DFT results

## ZnSi$_{0.625}$Ge$_{0.375}$P$_{2}$ (I$\bar{4}$2d, tetragonal), random-alloy phase
r²SCAN results
enthalpy of mixing: 1.2 meV per atom
regular-solution coefficient of the mixing energy: 0.020 eV per shared site
ρ$_{calc}$: 3.71 g cm⁻³
excess volume over the linear Vegard interpolation between end members: 0.0 %

## Sr$_{14}$Al$_{8}$Ge$_{3}$ (R$\bar{3}$, rhombohedral), (10$\bar{1}$1) surface, half a plane of Sr termination above Al
r²SCAN results
work function: 2.8 eV

## Ta$_{2}$VC$_{2}$ (C2/m, monoclinic), (20$\bar{1}$) surface, Ta$_{2}$C$_{2}$ termination above V
r²SCAN results
surface formation energy: 2.2 J/m^2

## CsScMo$_{2}$O$_{8}$ (P$\bar{3}$m1, trigonal), native oxygen interstitial (O$_{\mathrm{i}}$)
HSE06 results
ε(−/2−) − E$_{v}$: 3.71 eV
E$_{c}$ − ε(−/2−): 1.49 eV

## GeSb$_{4}$S$_{7}$ (P2$_{1}$/m, monoclinic), holmium at the antimony position (Ho$_{\mathrm{Sb}}$), reduced coordinates (0.85, 0.25, 0.45), position 2e
HSE06 results
remark: 4f levels left out
ε(2+/0) − E$_{v}$: 0.16 eV
E$_{c}$ − ε(2+/0): 1.47 eV
ε(0/2−) − E$_{v}$: 1.56 eV
E$_{c}$ − ε(0/2−): 0.07 eV

## AgAu$_{2}$ (Immm, orthorhombic), Hf at infinite dilution
r²SCAN results
remark: it replaces Ag; with a chemical potential of -0.12 eV for the replaced atom
solution energy relative to the elemental solute: -1.36 eV

## Ba$_{2}$LaCu$_{2}$TaO$_{8}$ (P4/mmm, tetragonal), (103) surface, half a plane of O termination above O, from the bulk band edges
r²SCAN results
ionization potential (IP): 5.3 eV

## LiAuF$_{4}$ (C2/c, monoclinic), lithium vacancy (V$_{\mathrm{Li}}$)
r2SCAN with HSE06 band edges results
remark: further charges may be stable
0–0 transition energy for electron capture starting from charge state 0: 2.67 eV
relaxation energy for electron capture in charge state 0: 0.78 eV
average phonon energy for electron capture in charge state 0: 61 meV
Huang–Rhys factor (lower bound) for electron capture in the 0 charge state: 12.8
classical CC-diagram barrier to nonradiative electron trapping by a defect of charge 0: 1.14 eV
free-to-bound emission peak (radiative electron capture, initial q = 0): 1.89 eV